DFT results

TiSnSe4, sheet, -1.6% biaxial strain in its plane | DFT (PBE) | E$_{vac}$ − E$_{F}$: 5.7 eV
Mn$_{3}$GaN in P4/mmm, tetragonal, +3% equibiaxial strain in (001) | DFT (PBEsol) (remark: not the ground state) | computed band gap: 0.0 eV
Sc$_{3}$YAl$_{2}$N$_{6}$ in Cm, monoclinic | r2SCAN meta-GGA | directional harmonic mean hole mass ⟨1/m$_{h}$*⟩⁻¹: 0.940 m_0
InGaAl2O6 in R3, +1.6% biaxial strain in the (0001) plane | DFT (PBE) | strain perpendicular to the (0001) plane: -1.020 %
YSc3AlN5 in Imm2 | DFT (PBEsol) | volume: 11 Å3/atom
Pb2TiSnO6 in Pmm2, +0.75% biaxial strain in the (100) plane | DFT (PBE) | longest Sn–X distance (X = first-shell neighbor): 2.280 Å | strain perpendicular to the (100) plane: -0.572 %
zinc-blende MgSe in F-43m | DFT (PBE) | volume: 27 Å3/atom
MoReSe$_{4}$ in P$\bar{6}$m2, hexagonal | vdW-DF-cx (remark: doubtful: it includes the strain energy of another functional's geometry) | enthalpy of formation: -0.3 eV/atom
LaB$_{12}$Pb in P4/mmm, tetragonal, -2% equibiaxial strain in (001) | DFT (PBEsol) | strain perpendicular to the (001) plane: 0.321 %
Cd3In2SnO8 in Cm | DFT (PBE) | enthalpy of formation: -1.3 eV/atom
Al6Cu4CoRh in #10 | SevenNet-l3i5 (machine-learned potential) | minimum optical phonon frequency ω$_{min}$ at the Γ point (imaginary modes negative): -58.21 cm-1
GaAlO3 in R3c | SevenNet-0+D3(BJ) (machine-learned potential) | total-energy difference E − E(ordered R32): -6.877 meV/atom